| Crystal | Symmetry | System | Theory | Remark | Result |
|---|---|---|---|---|---|
| gallium(III) arsenide (GaAs) | - | silicon-lithium pair (Si_As–Li_i), charge 0, C3v symmetry, local vibrational mode: the 3rd highest of 4, shared by the defect's Si and Li, 2-fold degenerate | HSE06 at r2SCAN's lattice | - | harmonic vibrational frequency (64-site supercell, single k-point) 352 1/cm |
| rock salt Zn0.67Mg0.33O with Zr on 2.08% of the cation sites and compensating vacancies on 2.08% of the cation sites | - | stress-free, one quasi-random Zn30Mg16ZrO48 cell | GGA-PBEsol | the same calculation in HSE06 missed its lab check | theoretical electronic band gap (counting any defect levels) 1.7 eV |
| antipolar orthorhombic (Pbca) ZrO2 doped with 6.25 cat.% Lu, charge-compensated by oxygen vacancies on 1.56% of the O sites | - | coherent with the (001) plane of the polar phase at -2% biaxial strain, in its own most stable orientation, one SQS supercell (Zr30Lu2O63) | DFT-LDA | not checked against measurements | minimum pseudocubic lattice parameter 4.926 Å; intermediate pseudocubic lattice parameter 5.111 Å; long-axis lattice parameter of the pseudocubic cell 5.227 Å |
| reaction Mo(CH2CHCH2)4(g) + Si2H6(g) → Mo(CH2CHCH2)3(SiH3)(g) + SiH3CH2CHCH2(g) | - | - | ωB97M-V//ωB97X-D3(BJ) | - | quantum tunnelling correction factor at 100 °C from the Eckart model for the highest transition state 1; quantum tunnelling correction factor at 200 °C from the Eckart model for the highest transition state 1; quantum tunnelling correction factor at 300 °C from the Eckart model for the highest transition state 1; quantum tunnelling correction factor at 400 °C from the Eckart model for the highest transition state 1 |
| surface reaction Ni(CO)4(a) → Ni(CO)3(a) + CO(a) on Si-terminated NiSi2(111) with Ni preadsorbed at 15.6 atoms nm⁻² | - | simulation cell of 1.15 nm² in the surface plane | harmonic transition-state theory on RPBE//rev-vdW-DF2 | the saddle is mainly another motion than the bond's breaking | log10 of the reverse rate coefficient in s⁻¹ per surface site at 300 °C, for unit coverages of the reacting species -12.1; reactive sticking coefficient at 300 °C (log10) -7.5 |
| HZO (HfZrO4) | Pc | fluorine-lanthanum pair (FO–LaZr), polar orthorhombic phase, Hf and Zr in alternate (001) planes, charge +1, spin 1/2, on the O site with 2 Hf and 1 Zr at a mean 2.11 Å, about C1 symmetry, nucleus: Zr with 7 O at 2.02 to 2.29 Å, 2.12 Å from the atom with the most spin | PBEsol on HSE06 geometries | a lower, rearranged state exists; the isotropic part lacks core polarization | b(⁹¹Zr) (axial hf coupling, A∥ = a + 2b) -0.95 MHz |
| Ir(hfac)(CO)2 adsorbed on Ir(211) precovered with 7.7 CO per nm² | - | 1.82 nm² cell, hfac: hexafluoroacetylacetonate | rev-vdW-DF2 | it may split as it lands | d_min(Ir_ads-Ir_surf) 2.53 Å; minimum adsorbate–surface C–Ir distance 2.05 Å; minimum adsorbate–surface O–Ir distance 1.99 Å; r_max(Ir–C), adsorbate-internal bonds 2.10 Å; r_max(C–O), adsorbate-internal bonds 1.34 Å; maximum C-C bond length within the adsorbate 1.57 Å |
| excess Ni atom in non-crystalline ZrSiO4 | - | charge +2, Fermi level at the gap centre, ⟨lowest-energy site⟩ averaged over the simulation cells | HSE06 on r2SCAN geometries | not checked against measurements; a learned potential made the glass | dissolution energy with respect to a free Ni atom -4.21 eV |
| aluminium fluoride (AlF3) | - | F PKA, α-AlF3, 2-fold coordinated by Al, 176-atom supercell at 0 K, recoil along [0.76 0.24 -1 0.91], 28° from the nearest bond direction, impact parameter 0.7 Å to the F atom 5.0 Å ahead, single trajectory at 46.9 eV recoil energy | r2SCAN molecular dynamics | - | E_kin of the PKA at 3.1 fs 39.67 eV; E_kin of the PKA at 4.15 fs 32.52 eV; E_kin of the PKA at 6.46 fs 20.96 eV; E_kin of the PKA at 9.32 fs 11.51 eV; E_kin of the PKA at 13.88 fs 6.49 eV; E_kin of the PKA at 20.44 fs 6.17 eV |
| elementary step H2O* → OH* + H* on C2H5-covered Ru(10-15) with 5.9 preadsorbed C2H5 per nm² | - | simulation cell of 1.35 nm² in the surface plane | optB88-vdW//rev-vdW-DF2 | the same calculation in rev-vdW-DF2 missed its lab check on clean surfaces' barriers; the layer rearranges into a lower form than its reference; the layer has a lower arrangement that the search missed; the search may have missed a lower arrangement of the layer | Ea of the reverse step, with the products adsorbed apart as the reference 1.38 eV |
| clean Al(111) | - | band of the antisymmetric deformation of CH3 bonded to Al (mixed with the antisymmetric deformation of CH3 bonded to Si; 2 modes per cell) at the reacting site after the step SiMe3* → SiMe2* + Me* (earlier: SiMe3(NMe2) dissociates at its bond to NMe2), lateral cell size 1.1 nm² | GGA-PBEsol | such values missed their lab check in r2SCAN+rVV10; the product may have lower forms | harmonic vibrational frequency (intensity-weighted average) 1362 1/cm |
| CF2 adsorbed on Ge(111), with one Cl on each top Ge atom | - | coverage 0.80 per nm², intact | r2SCAN+rVV10 | at best metastable, as a reacted form is lower in r2SCAN+rVV10 | E_def(surface) 0.00 eV; adsorbate deformation energy 0.00 eV; interaction energy between the distorted adsorbate and distorted surface -0.15 eV; nonlocal vdW term of the adsorption energy -0.09 eV; ΔZPE_ads 0.02 eV; highest harmonic wavenumber of the adsorbate 1205 1/cm |